DFT results

## ferroelectric t-PbTiO₃(001) (P4mm) between (001)-oriented gold plates with no voltage across them, 16 cation planes thick, ending in TiO2 below and PbO above, fcc Au strained to fit the film, abrupt single-domain model
r2SCAN+rVV10 results
remark: not checked against measurements
second in-plane principal strain ε2 of the electrode lattice-matched to the film (tension positive): -5.7 %
higher principal misfit strain in the electrode fitted to the film (+ tensile, − compressive): -5.7 %

## amorphous phase of In-Ga-Zn-O with 2:1:2 cation stoichiometry, O atom (bonded to 2 In, 1 Ga and 1 Zn; 3.51 Å from the defect) at interstitial H (charge +1; as a hydroxyl; nearest metals Zn at 2.5 Å, In at 2.7 Å, Zn at 2.7 Å, In at 2.8 Å and In at 3.5 Å)
r²SCAN results
remark: not checked against measurements; a learned potential made the glass; includes a lasting rearrangement of the glass; without the cell's charged background, about 0.2 eV higher per unit of positive charge; with the core hole its sign may differ
initial-state chemical shift of the O 1s binding energy from its mean in the defect-free film: 0.23 eV
initial-state O 1s core-level shift (CLS) from the same atom's binding energy in the pristine structure: 0.70 eV